Computed values

When Bi6La5Sr [C2/m] is calculated with r²SCAN+rVV10, the shear modulus is 23.0 GPa, the Young's modulus is 59.7 GPa, the Poisson ratio is 0.30, the density is 7.67 g/cm³, the hydrostatic bulk modulus is 48.7 GPa and the universal anisotropy index is 2.6.